Computed values

Hg$_{2}$Mo$_{2}$O$_{7}$ (P2/c, monoclinic) | DFT-r2SCAN | effective mass of conduction electrons along a direction inclined 5° to the reciprocal lattice vector a*: 1.3 m0 | electron effective mass along b: 2.8 m0 | electron m* at 5° relative to the c axis: 8.3 m0
CoMnFeS4 (P4122) | DFT-r2SCAN | density ρ: 4.14 g/cm3
Ca$_{2}$Pd$_{5}$P$_{2}$ (P4/mmm, tetragonal) | DFT-r2SCAN | mean atomic volume: 16.7 Å3/atom
GeSi$_{2}$H (P-3m1, trigonal) | r²SCAN+rVV10 | energy spacing of the two uppermost valence bands: 0.00 eV
Hf$_{3}$Mo$_{2}$Ag (P4/mmm, tetragonal) | DFT-r2SCAN | plasma energy: 4.49 eV | Fermi velocity v$_{F}$ (rms): 4.18 ×10⁵ m/s | ρ$_{0λ}$ product: 11.0 ×10⁻¹⁶ Ω m² | minimum plasma frequency: 3.68 eV | maximum plasma frequency: 4.85 eV | ρ × λ (best axis): 9.37 ×10⁻¹⁶ Ω m²
Na$_{3}$OsN$_{2}$ (P2$_{1}$/c, monoclinic) | DFT-r2SCAN | mean atomic volume: 16.9 Å3/atom
ZrNiSi$_{2}$ (Cmcm, orthorhombic) | DFT-r2SCAN | zz component of the Zr electric-field-gradient tensor in its principal axis system: 4.84 ×10²¹ V/m² | zirconium electric field gradient (EFG) asymmetry parameter: 0.26 | magnitude of the Zr quadrupole coupling constant: 20.6 MHz | highest Zr NQR frequency: 6.09 MHz | zz component of the Ni electric-field-gradient tensor in its principal axis system: 0.86 ×10²¹ V/m² | nickel electric field gradient (EFG) asymmetry parameter: 0.86
CsZnPO$_{4}$ (cesium zinc phosphate) (Pna2$_{1}$, orthorhombic) | DFT-r2SCAN | electron effective mass along b: 0.44 m0 | electron effective mass along [001]: 0.46 m0 | electron effective mass along a: 0.51 m0
LaCu$_{2}$Zn$_{9}$ (I4$_{1}$/amd, tetragonal) | DFT-r2SCAN | ε$_{2}$^inter(3 eV): 13 | ε$_{2}$^inter(5 eV): 6.3
NaLaNiWO$_{6}$ (P2$_{1}$/m, monoclinic) | r²SCAN+U | magnitude of the La quadrupole coupling constant: 59.5 MHz | highest La NQR frequency: 12.1 MHz | zz component of the Ni electric-field-gradient tensor in its principal axis system: -0.40 ×10²¹ V/m² | nickel electric field gradient (EFG) asymmetry parameter: 0.07 | magnitude of the Ni quadrupole coupling constant: 1.57 MHz | highest Ni NQR frequency: 0.784 MHz
NpGe$_{2}$F$_{8}$ (C2/m, monoclinic) | r²SCAN+rVV10 | formation enthalpy: -2.96 eV per atom
Hf$_{2}$Ir$_{6}$B (Fm-3m, cubic) | DFT-r2SCAN | bulk modulus K: 300 GPa